Simulation summary

With optB88-vdW, we obtain for Co4Ni2Al9 in R3 (remark: doubtful: it includes the strain energy of another functional's geometry) a mixing energy relative to Co2Al3 and Ni2Al3 in the P-3m1 structure of -3.311 meV/atom.